Computed values

Formula; Symmetry; Case; Functional; Remark; Result
RbNbSe3; Cmc21, #36; biaxial ε_∥ = +2%, (001) plane; SOGGA11; doubtful: it relaxed to a cell whose proportions differ from the given one's by over 8%; average volume per atom 39.2 Å3/atom
SnTi3CGe3; P3m1, #156; -; hybrid DFT (HSE06); -; calculated band gap E_g 0.00 eV
TiSe2; R-3m, #166; -; r2SCAN+rVV10+SOC; -; D(E) averaged from about 0.2 eV below to about 0.2 eV above E_F 0.227 states/eV per atom
Ni4Au; C2/m, #12; cell parameters taken from Pt4Au; DFT (r2SCAN); -; magnetization M 0.70 μ_B/atom
MgLu2N; P63/mmc, #194; -; DFT (r2SCAN); -; D(E) averaged from about 0.2 eV below to about 0.2 eV above E_F 0.895 states/eV per atom
Ni9CdIn2; P-3m1, #164; -; DFT (PBEsol); -; magnetization M 0.23 μ_B/atom
HfMoGe; Pnma, #62; biaxial ε_∥ = +1.5%, (100) plane; SevenNet-l3i5 (machine-learned potential); -; average volume per atom 17.5 Å3/atom
TiSeTe; P-3m1; -; DFT (LDA); -; average volume per atom 22.5 Å3/atom
Sb2Se2Te; R-3m; -; DFT (LDA); without LO-TO splitting; ω_max(Γ) 191 1/cm
CoPSe; P213, #198; -; DFT (PBEsol); -; average volume per atom 14.0 Å3/atom
FrCs3At4; Im-3m, #229; -; r2SCANh; -; calculated band gap E_g 3.91 eV
CoAg3C6N6; P-31m, #162; -; DFT (r2SCAN); -; formation energy per atom 0.32 eV atom⁻¹